Calculated properties

| Crystal | System | Theory | Remark | Result |
|---|---|---|---|---|
| N_Si in the topmost plane of tetragonal MoSi$_2$(112) (Si termination) | N relaxes off the site | rev-vdW-DF2 | this method missed its lab check on pure metals | substitution energy (N taken from gaseous NH3 minus 3/2 H2, Si returned to solid Si) 1.74 eV; segregation energy (from the like site 4.4 Å deep, negative if this site is favored) -2.07 eV |
| Ge_Si in TiSi$_2$(111) (C54 phase, Si termination, depth 4.4 Å) | axes a < b < c | rev-vdW-DF2 | this method missed its lab check on pure metals; the clean surface is partly reconstructed | substitution energy (Ge taken from solid Ge, Si returned to solid Si) 0.29 eV |